DFT results

HfCuSi in P4/nmm, no. 129 by DFT (r2SCAN) => real part of the dielectric constant at a wavelength of 633 nm 6.6, imaginary dielectric function ε_2(633 nm) 15
Sr2AgGa7 in P-4m2, no. 115 by DFT (r2SCAN) => real part of the dielectric constant at a wavelength of 633 nm 1.1, imaginary dielectric function ε_2(633 nm) 25
Ta5Al2Sn in Fmmm, no. 69 by DFT (r2SCAN) => real part of the dielectric constant at a wavelength of 633 nm 4.8, imaginary dielectric function ε_2(633 nm) 23
Hf5Al2C3 in R-3m, no. 166 by DFT (r2SCAN) => real part of the dielectric constant at a wavelength of 633 nm 0.62, imaginary dielectric function ε_2(633 nm) 18
Sr2AuGe in P2_1/m, no. 11 by DFT (r2SCAN) => real part of the dielectric constant at a wavelength of 633 nm -3.4, imaginary dielectric function ε_2(633 nm) 15
La3RhIn3Pb2 in P-62m, no. 189 by DFT (r2SCAN) => real part of the dielectric constant at a wavelength of 633 nm 2.8, imaginary dielectric function ε_2(633 nm) 20
Sr4InGe3 in Pmm2, no. 25 by DFT (r2SCAN) => real part of the dielectric constant at a wavelength of 633 nm 11, imaginary dielectric function ε_2(633 nm) 12
K2LuIrO6 in Fm-3m, no. 225 by DFT (r2SCAN) => real part of the dielectric constant at a wavelength of 633 nm 3.4, imaginary dielectric function ε_2(633 nm) 10
Ba2NiSi3 in Fmmm, no. 69 by DFT (r2SCAN) => real part of the dielectric constant at a wavelength of 633 nm 3.7, imaginary dielectric function ε_2(633 nm) 7.4
Ni2ZnGe2 in P-3m1, no. 164 by DFT (r2SCAN) => real part of the dielectric constant at a wavelength of 633 nm 1.8, imaginary dielectric function ε_2(633 nm) 24
Y6Al2N in Fm-3m by DFT (r2SCAN) => real part of the dielectric constant at a wavelength of 633 nm -4.9, imaginary dielectric function ε_2(633 nm) 20
Bi6AsO12 in R-3, no. 148 by DFT (r2SCAN) => real part of the dielectric constant at a wavelength of 633 nm 5.2, imaginary dielectric function ε_2(633 nm) 0.52
NbW2 in I4/mmm, no. 139 by DFT (r2SCAN) => real part of the dielectric constant at a wavelength of 633 nm -2.5, imaginary dielectric function ε_2(633 nm) 24
SrMgAg in Pnma, no. 62 by DFT (r2SCAN) => real part of the dielectric constant at a wavelength of 633 nm -14, imaginary dielectric function ε_2(633 nm) 11
Mg2Ni3Ga2 in R-3m, no. 166 by DFT (r2SCAN) => real part of the dielectric constant at a wavelength of 633 nm -8.2, imaginary dielectric function ε_2(633 nm) 14
LaMgZn in Pmma by DFT (r2SCAN) => real part of the dielectric constant at a wavelength of 633 nm -15, imaginary dielectric function ε_2(633 nm) 19